First-principles data

## amorphous GaAsSbS (atomic ratio Ga:As:Sb:S = 11.5:24:22:42.5)
a learned potential results
density: 4.226 g cm⁻³
number density: 38.32 atoms/nm³
MCN: 2.826

## amorphous Si18.5B17.8O63.7
r²SCAN+rVV10 results
remark: a learned potential made the glass
density: 2.013 g cm⁻³
Young's modulus (Y): 35.9 GPa
average coordination number of the cations: 3.51
average bond length: 1.513 Å
formation energy relative to the pure elements: -2.76 eV atom⁻¹

## amorphous GeS (atomic ratio Ge:S = 35:65)
a learned potential results
density: 2.664 g cm⁻³
number density: 34.68 atoms/nm³
MCN: 2.686

## amorphous Ge30As27S43
a learned potential results
density: 3.546 g cm⁻³
number density: 38.27 atoms/nm³
MCN: 2.85

## amorphous Zn29W8.2In3.7O59.1
r²SCAN+rVV10 results
remark: a learned potential made the glass
density: 6.118 g cm⁻³
Young's modulus (Y): 70.8 GPa
average coordination number of the cations: 4.56
average bond length: 1.971 Å
formation energy relative to the pure elements: -1.79 eV atom⁻¹

## amorphous Al50Y30Si20 oxide
r²SCAN+rVV10 results
remark: a learned potential made the glass
density: 3.624 g cm⁻³
Young's modulus (Y): 105 GPa
average coordination number of the cations: 4.92
average bond length: 1.967 Å
formation energy relative to the pure elements: -3.37 eV atom⁻¹

## amorphous Si32Ca2O66
r²SCAN+rVV10 results
remark: a learned potential made the glass
density: 2.353 g cm⁻³
Young's modulus (Y): 70.0 GPa
average coordination number of the cations: 4.08
average bond length: 1.682 Å
formation energy relative to the pure elements: -2.99 eV atom⁻¹

## amorphous AsSbSeS (atomic ratio As:Sb:Se:S = 15:40:33:12)
r²SCAN+rVV10 results
remark: a learned potential made the glass
density: 5.095 g cm⁻³
Young's modulus (Y): 21.1 GPa
average coordination number Z: 2.69
average bond length: 2.624 Å
formation energy relative to the pure elements: -0.101 eV atom⁻¹

## amorphous Ta16.2Bi9.4Nb5.6O68.8
r²SCAN+rVV10 results
remark: a learned potential made the glass
density: 7.238 g cm⁻³
Young's modulus (Y): 69.5 GPa
average coordination number of the cations: 5.62
average bond length: 2.071 Å
formation energy relative to the pure elements: -2.61 eV atom⁻¹

## amorphous W52Ir27Pt21
r²SCAN results
remark: a learned potential made the glass
density: 19.80 g cm⁻³
average coordination number Z: 12.0
average bond length: 2.800 Å
formation energy relative to the pure elements: 0.0503 eV atom⁻¹

## amorphous Al25.4Mg14.4Ti2.5O57.6
a learned potential results
density: 2.960 g cm⁻³
number density: 85.70 atoms/nm³
average coordination number of the cations: 4.547

## amorphous Hf53Pb24Zn23 oxide
r²SCAN+rVV10 results
remark: a learned potential made the glass
density: 8.537 g cm⁻³
Young's modulus (Y): 86.5 GPa
average coordination number of the cations: 5.36
average bond length: 2.157 Å
formation energy relative to the pure elements: -2.83 eV atom⁻¹